| compound | system | functional | remark | transition level above valence band of Al0.25Ga0.75N (0/-1) [eV] |
|---|---|---|---|---|
| interstitial oxygen close to the interface between Al2O3 and Al0.25Ga0.75N(0001) | 5.9 Å into the Al0.25Ga0.75N from interface 1, the Ga face, (0001), of Al0.25Ga0.75N against Al2O3, bonded to 1 Al + 3 Ga at charge +2, bonded to 1 Al + 2 Ga at charge -2 | TASK | one site in one model; a metastable level in HSE06; the same calculation in HSE06 missed its lab check | 2.99 |